Rb₂NaMoCl₆ (No. 225) | r²SCAN+U+rVV10 shifted to the HSE06 gap | long-wavelength refractive index: 1.76 | high-frequency relative permittivity: 3.11 | real refractive index (589 nm): 1.80 | Abbe number: 30 | photon energy hν at the 1 per micron onset of direct absorption: 4.55 eV | theoretical offset of the absorption onset above the band gap: 1.00 eV